First-principles data

When a substitutional Cr impurity at the B site in zinc-blende BP is calculated with HSE06 hybrid DFT, the d_min(Cr–P), q = +1 is 2.17 Å, the distance of the Cr atom from the lattice site, charge +1 is 0.16 Å, the d_min(Cr–P), q = 0 is 2.19 Å, the distance of the Cr atom from the lattice site, charge 0 is 0.13 Å, the d_min(Cr–P), q = -1 is 2.18 Å and the distance of the Cr atom from the lattice site, charge -1 is 0.10 Å.
We ran DD-RSH-CAM on the Cr interstitial in zinc-blende AlP [F4̄3m] and found that its d_min(Cr–P), q = +2 is 2.39 Å and its d_min(Cr–P), q = +1 is 2.44 Å.
We ran DD-RSH-CAM on a substitutional Cr impurity at the Ga site in GaP and found that its d_min(Cr–P), q = +1 is 2.36 Å, its distance of the Cr atom from the lattice site, charge +1 is 0.12 Å, its d_min(Cr–P), q = 0 is 2.37 Å, its distance of the Cr atom from the lattice site, charge 0 is 0.07 Å, its d_min(Cr–P), q = -1 is 2.39 Å and its distance of the Cr atom from the lattice site, charge -1 is 0.01 Å.